First-principles data

[transition-state theory with Eckart tunneling on PBE0-D3(BJ)//ωB97X-D3(BJ)] gas-phase abstraction Ir(EtCp)(chd) + OH → Ir(cyclo[C(CH2CH2)CHCHCHCH])(chd) + H2O, chd: 1,3-cyclohexadiene (remark: not checked against measurements): log10 of the rate constant in cm³ molecule⁻¹ s⁻¹ (100 °C, high-pressure limit) = -11.1, log10 of the rate constant in cm³ molecule⁻¹ s⁻¹ (200 °C, high-pressure limit) = -11.6, log10 of the rate constant in cm³ molecule⁻¹ s⁻¹ (300 °C, high-pressure limit) = -11.9, log10 of the rate constant in cm³ molecule⁻¹ s⁻¹ (400 °C, high-pressure limit) = -12.1
[ωB97M-V//ωB97X-D3(BJ)] reaction of RhCl(CO)2 with HCOOH to form Rh(HCOO)(CO)2 and HCl in the gas phase (remark: this method missed its lab check on activation energies; the saddle lies below the separated products): activation enthalpy at 298 K (from separated reactants, singlet path) = -35.2 kJ/mol
[r2SCAN on r2SCAN+rVV10 geometries] SiO2(101) (α-cristobalite, single SiOH: 4.9 nm⁻²), N atom (in C12H31MoN4; bonded to 2 C and Mo; N-C 1.45 Å, N-Mo 1.97 Å) of the adsorbed product of the step O-H* + Mo(NtBu)2(NMe2)2 → O-Mo(NtBu)(NHtBu)(NMe2)2*, coverage 0.61 per nm² (remark: the product may have lower forms): Bader charge of N (ground state) = -1.21 e, Bader charge of N (with the core hole, counting its charge) = -1.17 e, adsorbate's gain of Bader electrons with the core hole (which overstates the charge transfer) = 0.10
[LC-ωPBE-D3(BJ)/SMD//B3LYP-D4 with no outer waters and a literature proton hydration energy] ionization of [Ru(C4H5O6)(H2O)4]²⁺ in water to H⁺ and the conjugate base [Ru(C4H4O6)(H2O)4]⁺, ligand, in any protonation state: L-tartrate (remark: the same calculation in ωB97M-V/SMD missed its lab check; the method's mean absolute error on like measurements is 4.1 log units): pKa at 25 °C = -4.5